First-principles data

Q: What does HISS + transition-state theory with a kT/h prefactor give for an O vacancy near the a-Al2O3/ZnO(11-20) interface (5.3 Å into the amorphous Al2O3 from interface 1, total charge +2, reaction: H in the O vacancy + H on a nearby anion → the vacancy + H2) (remark: one path at one site in one model; the reactants have a lower arrangement; not checked against measurements)?
A: The log10 of the zero-point-corrected forward rate per second (at 125 °C) is 10.0 and the log10 of the zero-point-corrected forward rate per second (at 400 °C) is 11.4.

Task: estimate the HSE06 ΔSCF on r²SCAN+rVV10 geometries result for an O atom (in ClHO2V; bonded to V) of the adsorbed product of the step O-VOCl2* + H2O → O-VOCl(OH)* + HCl (earlier: VOCl3 binds at O-H and loses Cl as HCl) on silanol-terminated SiO2 (α-cristobalite, (101) face) with 4.9 single ≡Si–OH sites per nm² (at a coverage of 0.61/nm²) (remark: not checked against measurements; the product may have lower forms).
Answer: core-level O 1s binding-energy shift (relative to O bonded to V in gaseous VOCl3) -1.26 eV

Task: estimate the HSE result for a defect pair of Ga-site Sn and the Ga vacancy (Sn_Ga–V_Ga) in GaN (gallium nitride) (charge 0, spin 1, about Cs symmetry, nucleus: Ga with 4 N at 1.92 to 1.96 Å, 1.92 Å from the atom with the most spin, mean of 2 alike) (remark: the isotropic part lacks core polarization).
Answer: principal ⁶⁹Ga hyperfine value (smallest in size) -50.9 MHz, principal ⁶⁹Ga hyperfine value (middle in size) -52.2 MHz and principal ⁶⁹Ga hyperfine value (largest in size) -52.4 MHz

Q: What does r²SCAN give for a freestanding 3.94 nm (0001) film of Ti (titanium) (space group P63/mmc) (17 atomic layers thick, [1-100] transport direction, T = 300 K) (remark: not checked against measurements; magnetic here, unlike the bulk, perhaps spuriously; functionals differ widely on its moments)?
A: The ballistic conductance per width (Fermi level shifted by -0.2 eV) is 26.1 G₀/nm, the ballistic conductance per width (Fermi level shifted by -0.1 eV) is 26.9 G₀/nm, the ballistic conductance per width (Fermi level shifted by +0.1 eV) is 33.6 G₀/nm and the ballistic conductance per width (Fermi level shifted by +0.2 eV) is 43.4 G₀/nm.

Q: What does HSE give for an O vacancy complexed with added hydrogen near the interface of a SiO2 film with its Si(001) substrate (5.3 Å from interface 1 on the amorphous SiO2 side) (remark: one site in one model)?
A: The net spin moment (charge state +1) is 0.00 μB, the length of the H atom's shortest bond, to Si (charge state +1) is 1.620 Å and the intrinsic atomic orbital (IAO) charge of the H atom (charge state +1) is -0.25 e.

Q: What does r²SCAN-D4//rev-vdW-DF2 give for the sublimation 1/2 Er2(OtBu)2(C5H5)4(s) → ErC14H19O(g) (crystalline molecular solid, P21/c symmetry, primitive-cell Z = 2) (remark: the same calculation in rev-vdW-DF2 missed its lab check on differences between like compounds)?
A: The static sublimation energy (no vibrations) is 172.9 kJ/mol and the sublimation enthalpy at 298 K is 163.5 kJ/mol.

Q: What does r²SCAN give for N on O's site next to Sr on La's site in rhombohedral LaAlO3 (space group R-3c) (charge +2, C1 symmetry)?
A: The mean distance from N to 2 O neighbours (for the defect's N) is 1.485 Å and the net spin moment is 0 μB.

Q: What does r²SCAN-D4/SMD//B3LYP-D4 give for the aqueous oxidation of the Si-Ge bond of Si(GeH3)(SiH3)(OH)-GeH3 (a cluster model of SiGe) by peracetic acid (3 further explicit waters, etchant at 1 mol/L, multistep oxidation) (remark: this method missed its lab check; a structure keeps a stray imaginary mode)?
A: The Gibbs energy of the product complex relative to the separated reactants (25 °C) is -419.3 kJ/mol.

Task: estimate the HSE06 on r²SCAN geometries result for a Ga atom (neighbours O at 1.79, 1.85, 1.86 and 1.90 Å; nearest metal In at 2.99 Å; 2.53 Å from the defect) at interstitial H (charge +1; as a hydroxyl; nearest metals Ga at 2.5 Å, In at 2.7 Å, Zn at 2.7 Å, Zn at 2.7 Å and Zn at 2.9 Å) in amorphous mixed oxide of indium, gallium and zinc in the atomic proportions 1:1:2 (remark: such values missed their lab check; a learned potential made the glass).
Answer: quadrupole coupling C_Q of ⁷¹Ga -25.8 MHz and field-gradient asymmetry η 0.61

Q: What does GGA-PBEsol give for GaSb (gallium antimonide) (space group F-43m) (tensile axis [100], superimposed isotropic tension held at 2 GPa, remaining stresses relaxed, with the hydrostatically expanded crystal as the stress and strain reference)?
A: The true tensile stress (at 15% tensile strain) is 7.90 GPa, the true tensile stress (at 17.5% tensile strain) is 8.77 GPa, the true tensile stress (at 20% tensile strain) is 9.46 GPa, the true tensile stress (at 22.5% tensile strain) is 10.0 GPa, the true tensile stress (at 25% tensile strain) is 10.4 GPa and the true tensile stress (at 27.5% tensile strain) is 10.6 GPa.

Q: What does HSE06+D3(BJ)//r²SCAN+rVV10 give for a lone Mn ad-atom directly on InAs(110), with no layer in between (remark: the same calculation in r2SCAN+rVV10 missed its lab check on metal adatoms; the adatom is metastable, as it's lower once it enters or rearranges the surface)?
A: The adsorption energy from the free atom (negative if bound) is -2.077 eV.

Q: What does HSE give for Sr on La's site next to Y on La's site in hexagonal La2O3 (space group P-3m1) (charge 0, spin 1/2, about C1 symmetry, nucleus: La with 7 O at 2.37 to 2.76 Å, 4.42 Å from the atom with the most spin) (remark: a lower, rearranged state exists)?
A: The net spin on the atom (in its Voronoi cell) is 0.001 electrons, the net p spin on the atom (in its PAW sphere) is 0.002 electrons, the net d spin on the atom (in its PAW sphere) is -0.001 electrons and the net f spin on the atom (in its PAW sphere) is 0.001 electrons.

Q: What does HSE give for oxygen vacancy near the Al2SiO5/GaN(0001) interface (3.7 Å into a-Al2SiO5 from interface 2, N-face GaN(000-1)/a-Al2SiO5, site bonded to 1 Al and 1 Si) (remark: one site in one model; a metastable level; includes a wider rearrangement of the stack; not converged with the cell's size; this method missed its lab check; includes rebonding)?
A: The mass-weighted displacement ΔQ between the charge states (+1/0) is 17.6 amu^½ Å.

Task: estimate the harmonic transition-state theory on r²SCAN+rVV10//rev-vdW-DF2 result for the reaction IrCp(CO)2* + H* → Ir(CO)2* + CpH* on Ir(100) (remark: the same calculation in rev-vdW-DF2 missed its lab check on barriers; an adsorbate's ring lies on the surface, and has nearly left its metal; the path may rise further; only an estimate, as no saddle converged).
Answer: log10 of the forward rate constant in s⁻¹ (200 °C, per site at unit coverages) -0.4, log10 of the forward rate constant in s⁻¹ (300 °C, per site at unit coverages) 1.9 and log10 of the forward rate constant in s⁻¹ (400 °C, per site at unit coverages) 3.5

Q: What does transition-state theory on rev-vdW-DF2//r²SCAN+rVV10 give for the ligand transfer O* + GeF4 → O-GeF3* + F*, which hands F to a top Mo atom (originally bonded to 6 O) on unmodified α-MoO3(010) surface (simulation cell with a 1.29 nm² cross-section parallel to the surface) (remark: not checked against measurements; the slab may be too thin)?
A: The log10 of the rate of crossing the barrier in s⁻¹ (from the gas at 1 Torr, per free site, 150 °C) is -6.8, the log10 of the rate of crossing the barrier in s⁻¹ (from the gas at 1 Torr, per free site, 250 °C) is -5.4, the log10 of the rate of crossing the barrier in s⁻¹ (from the gas at 1 Torr, per free site, 350 °C) is -4.4, the log10 of the rate constant of crossing the barrier in s⁻¹ (from the adsorbed state, 150 °C) is 2.3, the log10 of the rate constant of crossing the barrier in s⁻¹ (from the adsorbed state, 250 °C) is 4.1 and the log10 of the rate constant of crossing the barrier in s⁻¹ (from the adsorbed state, 350 °C) is 5.3.

Q: What does DD-r²SCAN give for a defect pair of P-site N and a P antisite on the In site (N_P–P_In) in InP (indium phosphide) (lowest formation energy configuration for each q) (remark: the pair may not be bound)?
A: The lowest principal value of the elastic dipole (positive if it expands the crystal) (charge +2, Fermi level at the valence band top) is -15.8 eV, the middle principal value of the elastic dipole (positive if it expands the crystal) (charge +2, Fermi level at the valence band top) is -14.5 eV and the highest principal value of the elastic dipole (positive if it expands the crystal) (charge +2, Fermi level at the valence band top) is -7.3 eV.

Q: What does ωB97X-D3(BJ) give for gaseous Co(CF3)(CO)4⁻ (doublet, anion of: tetracarbonyl(trifluoromethyl)cobalt)?
A: The shortest Co-C distance (center to ligand) is 1.785 Å, the longest Co-C distance (center to ligand) is 2.060 Å, the smallest C-Co-C angle is 88 degrees and the largest C-Co-C angle is 177 degrees.

Task: estimate the r²SCAN+rVV10 result for the reaction H* + H* → H2(g) (recombinative desorption) at two bonded surface atoms (Sc-H and N-H) on otherwise clean GaN(10-10) (1.32 nm² cell).
Answer: H-H distance at the transition state (a bond that the reaction forms) 0.99 Å, Sc-H distance at the transition state (a bond that the reaction breaks) 2.03 Å, N-H distance at the transition state (a bond that the reaction breaks) 1.43 Å and lower bound on the transition state's imaginary frequency 1030 cm-1

Task: estimate the r²SCAN with HSE06 band edges result for interstitial Pd (Pd_i) in ordered In0.25Al0.75P (space group P-43m) (chemically ordered alloy) (remark: a lower state may be missing; less sure for a partly filled d or f shell; the host's gap may be too narrow).
Answer: transition level above valence band (+1/0) 0.29 eV and transition level below conduction band (+1/0) 2.11 eV

Q: What does PBE0-D3(BJ)//ωB97X-D3(BJ) give for the gas-phase formation of WH4Cl2 and HCl from WH3Cl3 and H2 by protonolysis (remark: the same calculation in ωB97M-V missed its lab check on transition metals' reaction enthalpies)?
A: The reaction enthalpy at 298 K is 96.6 kJ/mol.

Task: estimate the HSE06 on r²SCAN geometries result for an In atom (with a share of the trapped electrons; neighbours O at 2.15, 2.28, 2.28 and 2.30 Å; nearest metal In at 2.96 Å; 5.11 Å from the defect) at interstitial H (charge -1; as a hydroxyl; nearest metals Zn at 2.6 Å, Zn at 2.6 Å, In at 2.7 Å, In at 2.7 Å and Zn at 3.0 Å) in amorphous oxide of In and Zn in the atomic ratio 1:1 (remark: such values missed their lab check, which had only other elements; a learned potential made the glass; it may ionize in a larger cell; metals trap two of the electrons, and in HSE06 such forms are almost never as stable as charge +1; includes a lasting rearrangement of the glass; the sign means little, as η is near 1).
Answer: quadrupole coupling C_Q of ¹¹⁵In -211 MHz and field-gradient asymmetry η 0.94

Q: What does HSE give for a Ga vacancy near the interface of SiO2 on GaN(1-100) (6.2 Å into the GaN from interface 2, at a site bonded to 4 N) (remark: one site in one model; this method missed its lab check)?
A: The isotropic N-14 hyperfine coupling of the atom with the most spin (charge state -1) is 19.2 MHz.

Q: What does GGA-PBEsol give for the band of the C-C stretch of CH3 bonded to C (mixed with the C-C stretch of CH2 bonded to C and Si; one mode per cell) at the reacting site after the step Si-H* + Si(nPr)Cl3 → Si-Si(nPr)Cl2* + HCl on (2×1)-reconstructed Si(100) surface with each dimer atom capped by a single H (cell covering 1.2 square nanometres) (remark: not checked against measurements; the product may have lower forms)?
A: The infrared intensity (per cell, field normal to the surface) is 0.0 km/mol.

Q: What does DD-PBE0 on HSE06 geometries give for interstitial Rh (Rh_i) in β-silicon nitride (charge +2, spin 1/2, about Ci symmetry, nucleus: Si with 4 N at 1.70 to 1.78 Å, 2.84 Å from the atom with the most spin, mean of 2 alike)?
A: The net spin on the atom (in its Voronoi cell) is -0.001 electrons.

Task: estimate the r²SCAN+rVV10 result for the reaction La-O + CH3OH → La-OCH3 + H-O of one molecule with one La-O bond in amorphous La2Si2O7 (at one 2.36 Å bond picked for a low transition state, with the attacked La bonded to 6 O, and the leaving O to 1 Si and 2 La at angles of 101° and 165° to the bond) (remark: this method missed its lab check on reaction energies; a learned potential made the glass; other bonds change too; the search is unsure in glasses with a metal).
Answer: free energy of reaction (each gas at 1 bar, 25 °C) -0.07 eV, free energy of reaction (each gas at 1 bar, 400 °C) 0.68 eV and free energy of reaction (each gas at 1 bar, 900 °C) 1.64 eV

Q: What does r²SCAN+rVV10 give for the reaction Si-H + NH3 → Si-NH2 + H2 of one molecule with one Si-H bond in a-Si:H with C_H = 10 at.% (simulation cell: H12Si108) (minimum from a search over such bonds) (remark: this method missed its lab check on reaction energies; a learned potential made the glass; some cells of the glass have a lower form)?
A: The reaction energy (from the free gas and the empty glass, with the by-product removed to the gas, negative if favourable) is -0.52 eV.

Q: What does transition-state theory with Eckart tunneling on PW6B95-D3(BJ)//ωB97X-D3(BJ) give for the gas-phase protolysis SiH(N(CH3)2)3 + HI → SiHI(N(CH3)2)2 + HN(CH3)2 (remark: the same calculation in ωB97M-V missed its lab check on rates; overstated, as the saddle lies below the reactants)?
A: The log10 of the rate constant in cm³ molecule⁻¹ s⁻¹ (100 °C, high-pressure limit) is -11.9, the log10 of the rate constant in cm³ molecule⁻¹ s⁻¹ (200 °C, high-pressure limit) is -12.4, the log10 of the rate constant in cm³ molecule⁻¹ s⁻¹ (300 °C, high-pressure limit) is -12.7 and the log10 of the rate constant in cm³ molecule⁻¹ s⁻¹ (400 °C, high-pressure limit) is -12.9.

Q: What does ωB97M-V/C-PCM//B3LYP-D4 with no outer waters give for the reaction [Zr(OH)4(H2O)2] + C3H7NO3 ⇌ [Zr(C3H6NO3)(OH)3(H2O)] + 2 H2O in aqueous solution (ligand, in any protonation state: L-serinate) (remark: not checked against measurements, and ωB97M-V/SMD's mean absolute error on binding constants is 9.3 log units)?
A: The log10 of the equilibrium constant at 25 °C is 9.0.

Q: What does LAK ΔSCF on r²SCAN geometries give for a Ga atom (neighbours O at 1.83, 1.91, 1.93, 1.96 and 2.16 Å; nearest metal In at 3.13 Å; 2.69 Å from the defect) at interstitial H (charge +1; as a hydroxyl; nearest metals In at 2.6 Å, Ga at 2.6 Å, Ga at 2.7 Å, In at 2.9 Å and In at 2.9 Å) in amorphous oxide of In and Ga in the atomic ratio 3:1 (remark: not checked against measurements; a learned potential made the glass; without the cell's charged background, about 0.2 eV higher per unit of positive charge)?
A: The core-level Ga 2p binding-energy shift (relative to its element's mean in the defect-free film) is 0.14 eV.

Q: What does optB88-vdW//rev-vdW-DF2 give for an adlayer of Me-amd on Al/Cu-terminated θ-CuAl2(101) (1.41 nm² cell, Me-amd: N,N'-dimethylacetamidinate) (remark: not checked against measurements; the surface itself rearranges)?
A: The mean formation energy per adsorbate (2.1 per nm², against CH4(g), NH3(g) and H2(g)) is 2.71 eV and the mean formation energy per adsorbate (2.8 per nm², against CH4(g), NH3(g) and H2(g)) is 2.75 eV.

Task: estimate the HISS result for an O vacancy near the interface of orthorhombic HfO2(100) on amorphous Al2O3 (5.9 Å into the orthorhombic HfO2 from interface 1, at a site bonded to 3 Hf, Fermi level at the VBM of orthorhombic HfO2, against O2 molecules) (remark: one site in one model; the defect moves or rebonds away from this site; not checked against measurements).
Answer: formation energy (charge +2) -3.85 eV

Task: estimate the DD-PBE0 on HSE06 geometries result for C on As's site next to a vacancy of As in zinc-blende GaAs (space group F-43m) (charge -1, spin 1/2, about C1 symmetry, nucleus: Ga with 4 As at 2.45 to 2.48 Å, 4.09 Å from the atom with the most spin) (remark: this charge is never the stable one; the isotropic part lacks core polarization).
Answer: isotropic ⁶⁹Ga hyperfine coupling a 170 MHz and axial ⁶⁹Ga hyperfine coupling b (A∥ = a + 2b) 5.51 MHz